La2Pt9Al (Cmmm) was studied in r²SCAN, where its bulk modulus equals 184 GPa.
Within r²SCAN, Al3Au4Ca2 (#64) is found to have an interband ε2 (3 eV) of 6.7 and an interband ε2 (5 eV) of 5.0.
Within r²SCAN, V2PuTlO8 (#12) is found to have a volume of 18.0 Å³/atom.
Bi2SnPt3 (#63) was studied in r²SCAN, where its colour CIELAB (L*) equals 86, its colour CIELAB (a*) equals 0.00, its colour CIELAB (b*) equals 8 and its colour CIELAB (C*) equals 8.
Within r²SCAN, UGd2S5 (#62) is found to have a nearest neighbours (U–S) of 2.65 Å and a nearest neighbours (Gd–S) of 2.82 Å.
TaLaAsO (#129) was studied in r²SCAN, where its unscreened plasma energy of free electrons equals 3.09 eV, its least unscreened plasma energy over polarisations equals 0.67 eV, its lowest plasmon equals 1.11 eV, its width of clear window above plasmon equals 0.00 eV, its sunlight absorbed by an opaque piece equals 64 % and its daylight through a 10 nm film equals 44 %.
FeK2GeTe4 (#121) was studied in r2SCAN+rVV10, where its magnetisation equals 0.18 T.
Within r2SCAN+U shifted to the HSE06 gap, MnVO4 (Cmcm) is found to have a refractive index at 589 nm (along a) of 2.32, a refractive index at 589 nm (along b) of 2.44 and a refractive index at 589 nm (along c) of 2.25.
Cu3AsSe2S2 (#5) was studied in r²SCAN, where its band centre from the Fermi level (filled shells, Se 4p) equals -3.86 eV, its electrons per atom (filled shells, S 3p) equals 4.7 and its band centre from the Fermi level (filled shells, S 3p) equals -4.54 eV.
Within r²SCAN, RuMoV (#129) (remark: metallic, and in good metals electrons carry most of the heat) is found to have a bulk over shear modulus of 2.28, a longitudinal sound speed of 6.47 km/s, a transverse sound speed of 3.40 km/s, a mean sound speed of 3.81 km/s, a Debye temperature of 468 K and a minimum lattice thermal conductivity of 1.3 W/(m K).
Within r2SCAN+rVV10, triclinic IrTe2 (#2) is found to have a shear modulus of 34.7 GPa, a Young's modulus of 87.7 GPa, a Poisson ratio of 0.26, a density of 10.2 g/cm³, a hydrostatic bulk modulus of 54.1 GPa and a universal anisotropy index of 1.4. When IrTe2 (P-3m1) is measured, the density is 10.3 g/cm³ (X-ray density) and the bulk modulus is 126 GPa.
MgSb2H4F16 (P-1) was studied in r2SCAN+rVV10, where its electron density of states mass equals 0.90 m_e, its effective density of conduction states at 300 K equals 2.1e+19 per cm³, its distance to the next conduction band equals 0.73 eV, its hole mass equals 25 m_e, its hole density of states mass equals 25 m_e and its effective density of valence states at 300 K equals 3.2e+21 per cm³.
AlZn2Sc3 (#65) was studied in r²SCAN, where its interband ε2 (3 eV) equals 13 and its interband ε2 (5 eV) equals 6.8.
La2IrPdAu (P4/nmm) was studied in r²SCAN, where its energy of formation equals -0.80 eV/atom.
Within r²SCAN, AlTi4C2S (#187) is found to have an elastic constant (C11) of 343 GPa, an elastic constant (C12) of 72.2 GPa, an elastic constant (C13) of 77.5 GPa, an elastic constant (C33) of 317 GPa and an elastic constant (C44) of 136 GPa.
Within r²SCAN, B2 RuV (#221) is found to have an energy of formation of -0.31 eV/atom.